{"compound": "(0001) surface of 4H-SiC with H adsorbed on the remaining sites", "system": "reaction CH3* + H* → CH2* + H2(g) (elimination from an adsorbed fragment; the group's H leaves with the other site's H, and its C atom bonds to that site) at two neighbouring top atoms (Si-CH3 and Si-H), computational cell spanning 0.98 nm^2", "method": "r²SCAN+rVV10", "outward dipole moment of the cell at the transition state relative to the unreacted surface [e Å]": -0.02, "shift in the cell's dipole toward the vacuum after the step and purge of any gaseous product, referenced to the pre-step surface [e Å]": 0.03}
{"compound": "vitreous SiO2", "system": "reaction Si-O + HF → Si-F + H-O of one molecule with one Si-O bond, for one 1.62 Å Si–O bond chosen for its low-energy transition state, attacked Si coordinated by 4 O, leaving O by 2 Si, Si–O–Si angle 128°", "method": "r²SCAN+rVV10", "remark": "this method missed its lab check on reaction energies; a learned potential made the glass", "Gibbs free energy of reaction at 25 °C with each gas at 1 bar [eV]": 0.18, "Gibbs free energy of reaction at 400 °C with each gas at 1 bar [eV]": 0.74, "Gibbs free energy of reaction at 900 °C with each gas at 1 bar [eV]": 1.45}